First-principles data

Compound, Space group, Functional, Remark, Result
C1 In2 O1, R-3m, PBE, -, density of electronic states g(E) within roughly 0.2 eV on either side of the Fermi level 0.202 states/eV per atom; average electron speed at the Fermi level 4.961 10⁵ m/s
CSi5, Imm2, PBEsol, -, density of electronic states g(E) within roughly 0.2 eV on either side of the Fermi level 0.076 states/eV per atom
Ni6 Sb1 Te2, I4mm, PW91, -, density of electronic states g(E) within roughly 0.2 eV on either side of the Fermi level 0.699 states/eV per atom
Sn2ZnTe3, P-3m1, PBE, doubtful, density of electronic states g(E) within roughly 0.2 eV on either side of the Fermi level 0.201 states/eV per atom